Computed values

We ran PBEsol ΔSCF on r2SCAN geometries on a Ti atom (bonded to 1 F at 1.98 Å and 5 N at 1.99 to 2.13 Å; bonded to the added F; 0.4 Å into the electrode from the electrode's outer plane) at F on O's site (1.6 Å into the monoclinic HfO2(010) from the electrode's outer plane) in a stack of m-phase HfO₂(010) film between TiN(001) contacts with 7.5 added oxygen atoms per square nanometer (remark: atoms' shifts narrowly missed their lab check; one small model of the interface) and found that its Fermi-level-referenced Ti 2p3/2 binding energy (calibrated with one measured line) is 455.90 eV, its Ti 2p XPS chemical shift from the mean line of the electrode interior in the defect-free stack is 0.32 eV, its Ti 2p binding energy shift due to initial-state effects, relative to the line averaged over the electrode interior before the defect is introduced is 0.10 eV and its final-state contribution to the Ti 2p core-level shift relative to the mean line inside the electrode without the defect is 0.22 eV.
We ran HSE06 ΔSCF on r2SCAN+rVV10 geometries on a surface Ti atom (bonded to 5 O, and to O of the adsorbate; 0.7 Å below the adsorbate-free surface's top heavy atom; one of 2 alike) beside reacted hexafluoroacetylacetone (enol) (split into C5HF6O2 (on Ti) and H (on O)) on bare TiO₂ anatase (101) surface (coverage 0.86 per nm²) (remark: its lab check passed, but had no case like this; its calibration, in a metal, may not carry over; other products may be lower; less sure, as electrons probably drifted into a level that the hole pulls down; less sure for a transition metal in a compound) and found that its Ti 2p3/2 binding energy (referenced to the vacuum level of the adsorbate-free surface, calibrated to one measured line) is 463.67 eV.
We ran r2SCAN ΔSCF on r2SCAN+rVV10 geometries on a surface Ti atom (bonded to 5 N, and to 2 C of the adsorbate; 0.1 Å below the adsorbate-free surface's top heavy atom) beside intact adsorbed thiophene on pristine TiN (100) facet (coverage 0.86 per nm²) (remark: its lab check passed, but had no case like this; its calibration, in a metal, may not carry over) and found that its Ti 2p3/2 XPS peak position on a Fermi-referenced binding-energy scale calibrated with one measured line is 454.88 eV.
We ran r2SCAN ΔSCF on r2SCAN+rVV10 geometries on a surface Ti atom (bonded to 8 Si, and to N of the adsorbate; level with the adsorbate-free surface's top heavy atom) beside intact adsorbed N2H4 on bare C54-TiSi2(001) (coverage 0.64 per nm²) (remark: its lab check passed, but had no case like this; the thin slab distorts; the surface is metastable, as it has a lower form; its calibration, in a metal, may not carry over) and found that its Ti 2p3/2 XPS peak position on a Fermi-referenced binding-energy scale calibrated with one measured line is 453.99 eV.
When a Ti atom (bonded to 4 Cl, and to 4 Al of the surface) of intact adsorbed TiCl4 on clean (111) surface of aluminum (coverage 0.91 per nm²) is calculated with PBEsol ΔSCF on r2SCAN+rVV10 geometries (remark: its lab check passed, but had no case like this; its calibration, in a metal, may not carry over; less sure for a transition metal in a compound), the Ti 2p3/2 XPS peak position on a Fermi-referenced binding-energy scale calibrated with one measured line is 454.74 eV.
We ran r2SCAN ΔSCF on r2SCAN+rVV10 geometries on a Ti atom (in ClTi; bonded to Cl, and to 3 Ru of the surface) of the adsorbed product of the step TiCl2* → TiCl* + Cl* (earlier: TiCl4 dissociates at its bond to Cl, then the fragment gives Cl to the face) on clean (0001) surface of ruthenium (coverage 0.99 per nm²) (remark: its lab check passed, but had no case like this; its calibration, in a metal, may not carry over; the product may have lower forms; less sure for a transition metal in a compound) and found that its Ti 2p3/2 XPS peak position on a Fermi-referenced binding-energy scale calibrated with one measured line is 454.17 eV.
When a Ti atom (bonded to 5 N at 2.08 to 2.15 Å and 1 O at 2.14 Å; bonded to the added O; 2.1 Å into the electrode from the electrode's outer plane against the amorphous SiO2) at O on N's site (4.2 Å into the electrode from the electrode's outer plane against the amorphous HfO2) in a stack of pair of (001) TiN electrodes separated by amorphous HfO₂ and amorphous SiO₂ (stack enriched in O by 1.7 atoms/nm²) is calculated with r2SCAN ΔSCF (remark: atoms' shifts narrowly missed their lab check; one small model of the interface), the Fermi-level-referenced Ti 2p3/2 binding energy (calibrated with one measured line) is 455.01 eV and the Ti 2p XPS chemical shift from the mean line of the electrode interior in the defect-free stack is -0.12 eV.
We ran r2SCAN ΔSCF on r2SCAN+rVV10 geometries on a surface Ti atom (bonded to 5 C; 0.1 Å below the surface's top heavy atom; one of 13 alike) of pristine TiC (100) facet (remark: its lab check passed, but had no case like this; its calibration, in a metal, may not carry over) and found that its Ti 2p3/2 XPS peak position on a Fermi-referenced binding-energy scale calibrated with one measured line is 454.16 eV.
When a Ti atom (bonded to 6 N at 2.07 to 2.16 Å; 4.3 Å into the electrode from the electrode's outer plane) in a stack of amorphous ZrO2 between TiN(001) electrodes with 5.2 more O per nm² is calculated with LAK ΔSCF on r2SCAN geometries (remark: atoms' shifts narrowly missed their lab check; one small model of the interface), the Fermi-level-referenced Ti 2p3/2 binding energy (calibrated with one measured line) is 454.95 eV and the Ti 2p core-level shift relative to the mean binding energy inside the electrode is -0.01 eV.
We ran r2SCAN ΔSCF on r2SCAN+rVV10 geometries on a Ti atom (bonded to 4 F, and to Ni of the surface) of intact adsorbed TiF4 on bare NiAl(110) (coverage 1.08 per nm²) (remark: its lab check passed, but had no case like this; its calibration, in a metal, may not carry over; less sure for a transition metal in a compound) and found that its Ti 2p3/2 XPS peak position on a Fermi-referenced binding-energy scale calibrated with one measured line is 455.78 eV.
We ran r2SCAN ΔSCF on a Ti atom (bonded to 6 N at 2.09 to 2.12 Å; 4.2 Å into the electrode from the electrode's outer plane) in a stack of TiN(001)/amorphous Al₂O₃/TiN(001) (remark: atoms' shifts narrowly missed their lab check; one small model of the interface; the stack has a lower, rebuilt form) and found that its Fermi-level-referenced Ti 2p3/2 binding energy (calibrated with one measured line) is 455.18 eV and its Ti 2p core-level shift relative to the mean binding energy inside the electrode is 0.00 eV.
When a Ti atom (bonded to 5 N at 2.05 to 2.16 Å and 1 O at 2.24 Å; bonded to the added O; 2.3 Å into the electrode from the electrode's outer plane that the polarization points towards) at O on N's site (1.1 Å into the electrode from the electrode's outer plane that the polarization points towards) in a stack of orthorhombic Hf0.5Zr0.5O2 between TiN(111) electrodes with 5.6 more O per nm² is calculated with LAK ΔSCF on r2SCAN geometries (remark: atoms' shifts narrowly missed their lab check; one small model of the interface; the oxide has a head-to-head domain wall), the Fermi-level-referenced Ti 2p3/2 binding energy (calibrated with one measured line) is 455.12 eV and the Ti 2p XPS chemical shift from the mean line of the electrode interior in the defect-free stack is 0.10 eV.